{"formula": "gaseous ZrCl3(SMe)", "case": "name: trichloro(methanethiolato)zirconium", "xc": "r2SCAN-D4//ωB97X-D3(BJ)", "remark": "not checked against measurements", "IE_v [eV]": 9.59, "adiabatic ionization energy [eV]": 9.09, "VEA [eV]": 0.86, "electron affinity (adiabatic) [eV]": 1.43, "vertical electron detachment energy of the anion [eV]": 1.82}